1. vapor-phase elimination of atomic H from ZrHF to give ZrF: CCSD(T)//ωB97X-D3(BJ) (remark: not checked against measurements; a ground state's spin is unsure) bond dissociation energy at 0 K 2.79 eV
2. the gas-phase dissociation HfPh(OMe)3 → Hf(OMe)3 + Ph: PBE0-D3(BJ)//ωB97X-D3(BJ) (remark: not checked against measurements) bond dissociation energy at 0 K 3.72 eV
3. vapor-phase elimination of atomic Cl from HfF3Cl to give HfF3: ωB97M-V//ωB97X-D3(BJ) (remark: not checked against measurements) bond dissociation energy at 0 K 5.33 eV
4. the gas-phase dissociation CrI → Cr + I: PBE0-D3(BJ)//ωB97X-D3(BJ) (remark: not checked against measurements; includes a large, rough spin-orbit shift) bond dissociation energy at 0 K 2.60 eV
5. gas-phase dissociation c-C2H4O → C2H3O (SMILES [CH]1CO1) + H, parent molecule: ethylene oxide: r2SCAN-D4//ωB97X-D3(BJ) (remark: not checked against measurements) bond dissociation energy at 0 K 4.20 eV
6. the gas-phase dissociation InCl(NEt2) → InCl + NEt2: B2GP-PLYP-D3(BJ)//ωB97X-D3(BJ) (remark: not checked against measurements) bond dissociation energy at 0 K 0.58 eV
7. gas-phase dissociation GaH2(OMe) → GaH(OMe) + H: ωB97M-V//ωB97X-D3(BJ) (remark: not checked against measurements) bond dissociation energy at 0 K 3.36 eV
8. vapor-phase elimination of atomic I from CH2BrI to give CH2Br: r2SCAN-D4//ωB97X-D3(BJ) (remark: not checked against measurements) bond dissociation energy at 0 K 1.98 eV
9. gas-phase dissociation TiCp(NH2) → TiCp + NH2: PBE0-D3(BJ)//ωB97X-D3(BJ) (remark: not checked against measurements; a ground state's spin is unsure) bond dissociation energy at 0 K 4.14 eV
10. gas-phase dissociation GaMeI2 → GaI2 + CH3: ωB97M-V//ωB97X-D3(BJ) (remark: not checked against measurements) bond dissociation energy at 0 K 2.98 eV
11. Zn–CF3 bond cleavage in gas-phase Zn(CF3): ωB97M-V//ωB97X-D3(BJ) (remark: not checked against measurements) bond dissociation energy at 0 K 0.74 eV
12. gas-phase dissociation SiMe(NC4H8) → Si(NC4H8) + CH3, ligand: pyrrolidino: PBE0-D3(BJ)//ωB97X-D3(BJ) (remark: not checked against measurements) bond dissociation energy at 0 K 2.99 eV